- Ga dangling bond with two As and one O back-bond near the Al2O3/Ga-terminated GaAs(001) interface, 0.5 Å into the GaAs from interface 2, the lower cation-terminated (001) face of GaAs against Al2O3, total charge 0, reaction: Ga• + H2O → Ga-OH + H: HISS (remark: one path at one site in one model; the released atom ends up bonded, not free; the products have a lower arrangement; not checked against measurements) energy of the final state relative to the neutral dangling bond alone and H2O in the gas -0.07 eV
- trivalent silicon center bonded to one Si and two O atoms near the interface in SiO2-covered Si0.75Ge0.25(110) strained to match Si, 1.4 Å into the amorphous SiO2 from interface 1, total charge 0, reaction: Si• + H2O → Si-OH + H: HSE06 (remark: one path at one site in one model; the released atom ends up bonded, not free; an end point may not be fully relaxed; not checked against measurements) energy of the final state relative to the neutral dangling bond alone and H2O in the gas -0.68 eV
- Si dangling bond backed by two O and one Si near the SiO2/Si(110) interface, 1.4 Å into the amorphous SiO2 from interface 1, total charge 0, reaction: Si• + H2O → Si-OH + H: RPBE (remark: one path at one site in one model; the released atom ends up bonded, not free; an end point may not be fully relaxed; not checked against measurements) energy of the final state relative to the neutral dangling bond alone and H2O in the gas -0.12 eV
- •Si≡C3 defect near the Al2O3/4H-SiC(0001) interface, 0.8 Å into the 4H-SiC from interface 1, the Si face, (0001), of 4H-SiC against Al2O3, total charge 0, reaction: Si• + H2O → Si-OH + H: r²SCAN (remark: one path at one site in one model; an end point may not be fully relaxed; the path dips below its end; not checked against measurements) energy of the final state relative to the neutral dangling bond alone and H2O in the gas -0.66 eV